Simulation summary

MoZn in Cmme | DFT-PBEsol | crystallographic density D_x: 9.16 g cm⁻³ | ΔE vs. competing phases: 118 meV/atom | N(E_F): 0.50 per eV per atom
Ti2(CN2)N2 in Immm | DFT-r2SCAN | E_f: -1.08 eV atom⁻¹
Ba4MnCu4Ga in P2/m | r2SCAN+rVV10 (remark: the magnetic order is undecided) | net magnetic moment μ: 0.00 Bohr magnetons per atom
AgAu2Sc6Ga3O15 in P-6m2 | DFT-r2SCAN | net magnetic moment μ: 0.00 Bohr magnetons per atom
Mo in Im-3m | DFT-r2SCAN | B_0: 274 GPa; vs lab value: bulk modulus = 261 GPa (293 K)
T′-phase Nd2CuO4 | DFT-r2SCAN | crystallographic density D_x: 7.22 g cm⁻³ | ΔE vs. competing phases: -17 meV/atom; vs lab value: density = 7.3 g/cm³ (tetragonal)
Ta8AsS in P4mm | DFT-r2SCAN | B_0: 119 GPa
BaCaZn2Ga2O7 in Pna21 | DFT-r2SCAN | theoretical bandgap: 2.88 eV
Ca3LaAs3 in R3c, H(i) defect | the study of a defect (r2SCAN+rVV10, against HSE06's band edges) | defect formation energy at mid-gap under the most favorable growth conditions: 1.11 eV
ScGa4N5 in Cmc21 | DFT-r2SCAN | E_f: -0.86 eV atom⁻¹
RbYS2 (0001) in R-3m | r2SCAN+rVV10 | specific surface energy: 0.64 J/m2
Ca2WTeO8 in P2/c | DD-RSH-CAM with spin-orbit coupling | theoretical bandgap: 6.28 eV
monoclinic LaTaO4 (100) | DFT-r2SCAN | specific surface energy: 0.85 J/m2
SmTiO2N in Pc | DFT-r2SCAN | volume per atom: 11.8 A^3/atom
NaSi13C12H9 in P1 | DFT-r2SCAN | ΔE vs. competing phases: 48 meV/atom
BeCl2 in R3m | DFT-HSE06 | theoretical lowest direct bandgap: 4.86 eV
Hf26Nb2Mo4C19N13 in P4/mmm | DFT-r2SCAN | volume per atom: 11.8 A^3/atom
SrMg6Al6Ti2O20 in R-3 | r2SCAN+U | E_f: -3.23 eV atom⁻¹
Tl2AgAlF6 in Fm-3m | DFT-HSE06 | volume per atom: 15.9 A^3/atom
PtGeSe in P213 | DD-r2SCANH with spin-orbit coupling | theoretical bandgap: 1.00 eV
Be4Se3S in P63mc | DFT-HSE06 | volume per atom: 16.3 A^3/atom
AuGe7V16O48 in P1 | r2SCAN+U | volume per atom: 10.3 A^3/atom
W2MoCl6 in Cmce | r2SCAN+rVV10 | crystallographic density D_x: 5.06 g cm⁻³ | ΔE vs. competing phases: 11 meV/atom | cohesive energy E_c: 4.41 eV atom⁻¹
Tl2Ba21F48 in Cmmm | DFT-r2SCAN | net magnetic moment μ: 0.00 Bohr magnetons per atom